Computed values

## step in which adsorbed CH2CC and adsorbed O react to give adsorbed CHCC and adsorbed OH on Ru(0001)
harmonic transition-state theory on r²SCAN+rVV10//rev-vdW-DF2 results
remark: the same calculation in rev-vdW-DF2 missed its lab check on barriers
log10 of the forward rate constant in s⁻¹ (200 °C, per site at unit coverages): -5.6
log10 of the forward rate constant in s⁻¹ (300 °C, per site at unit coverages): -2.3
log10 of the forward rate constant in s⁻¹ (400 °C, per site at unit coverages): 0.0
log10 of the backward rate constant in s⁻¹ (300 °C, per site at unit coverages): 3.4

## step in which adsorbed CH3C(O)CC(CH3)O and adsorbed O react to give adsorbed CH3C(O)CC(CH2)O and adsorbed OH on Mo(110)
harmonic transition-state theory on r²SCAN+rVV10//rev-vdW-DF2 results
remark: the same calculation in rev-vdW-DF2 missed its lab check on barriers
log10 of the forward rate constant in s⁻¹ (200 °C, per site at unit coverages): -0.6
log10 of the forward rate constant in s⁻¹ (300 °C, per site at unit coverages): 1.6
log10 of the forward rate constant in s⁻¹ (400 °C, per site at unit coverages): 3.1
log10 of the backward rate constant in s⁻¹ (300 °C, per site at unit coverages): 9.5